Computed values

Si64F (P-43m) by r²SCAN => atomic volume 20 Å³/atom
Pd2TeSe2 (P21/m) by r²SCAN => bare plasma frequency ω_pl 3.42 eV, rms electron group velocity at E_F 4.67 ×10⁵ m/s, bulk resistivity × electron mean free path 20.8 ×10⁻¹⁶ Ω m², smallest principal plasma frequency 2.25 eV, largest intraband plasma frequency 3.91 eV, ρλ product along the best axis 16.1 ×10⁻¹⁶ Ω m²
AgPt2O6 (P-31m) by r²SCAN => mean Bader effective charge Q_B of Ag 1.15 e, mean Bader effective charge Q_B of Pt 1.81 e, mean Bader effective charge Q_B of O -0.79 e
CaAg4Al8 (I4/mmm) by r²SCAN => ε″ (interband, 0.5 eV) 81, ε″ (interband, 0.75 eV) 57, ε″ (interband, 1 eV) 45, ε″ (interband, 1.25 eV) 41, ε″ (interband, 1.5 eV) 44, ε″ (interband, 2 eV) 37
cotunnite-type EuCl2 by r2SCAN+rVV10 => band gap pressure coefficient -78.3 meV/GPa, theoretical V(dE_g/dV) 3.30 eV, theoretical V(∂E_g^dir/∂V) 3.22 eV, d ln M/d ln V 0.00, hydrostatic bulk modulus 42.1 GPa
Ag2Au2Zn7 (C2/m) by r²SCAN => C46 -4.1 GPa
PdAu (Pm-3m) by r²SCAN => ε″ (interband, 3 eV) 9.4, ε″ (interband, 5 eV) 4.5
Ag2Au3 (C2/m) by r²SCAN => real dielectric function ε_1(633 nm) -14, imaginary dielectric function ε_2(633 nm) 2.2
PoCl6F2 (P-1) by r2SCAN+rVV10 => hull distance 116 meV/atom, E_coh 2.24 eV per atom, theoretical density 3.50 g/cc, formation energy per atom including spin-orbit coupling -0.825 eV per atom
CsPO3 (Pnma) by r²SCAN => first-neighbor distance r(P–O) 1.49 angstrom, first-neighbor distance r(Cs–O) 3.03 angstrom
C10H10O4 (P2_1/c) by HSE06 => theoretical direct gap E_g^dir 5.46 eV, theoretical band gap including spin-orbit coupling 5.44 eV
Y2Zr3Ni2 (C2/m) by r²SCAN => bare plasma frequency ω_pl 2.86 eV, rms electron group velocity at E_F 2.49 ×10⁵ m/s, bulk resistivity × electron mean free path 16.0 ×10⁻¹⁶ Ω m², smallest principal plasma frequency 2.15 eV, largest intraband plasma frequency 3.18 eV, ρλ product along the best axis 13.0 ×10⁻¹⁶ Ω m²
Mo2AlSi3 (P4mm) by r²SCAN => bare plasma frequency ω_pl 3.18 eV, rms electron group velocity at E_F 3.52 ×10⁵ m/s, bulk resistivity × electron mean free path 18.0 ×10⁻¹⁶ Ω m², smallest principal plasma frequency 2.05 eV, largest intraband plasma frequency 3.62 eV, ρλ product along the best axis 14.3 ×10⁻¹⁶ Ω m²
U2Co3Si5 (Ibam) by r²SCAN => first-neighbor distance r(Co–Si) 2.26 angstrom, first-neighbor distance r(U–Si) 2.80 angstrom
YAgInSn (Pmmm) by r²SCAN => 4d orbital population per Y atom (occupied states) 2.4, mean energy of the filled yttrium 4d states measured from the Fermi level -2.31 eV, 4d orbital population per Ag atom (occupied states) 9.8, mean energy of the filled silver 4d states measured from the Fermi level -4.98 eV, 5s orbital population per In atom (occupied states) 1.2, mean energy of the filled indium 5s states measured from the Fermi level -5.62 eV
Y2ZrCo (Pnma) by r²SCAN => principal EFG component V_zz at the Co site -8.79 ×10²¹ V/m², η of the EFG at Co 0.64, Co quadrupolar coupling magnitude 89.2 MHz, highest ν_NQR(Co) 18.3 MHz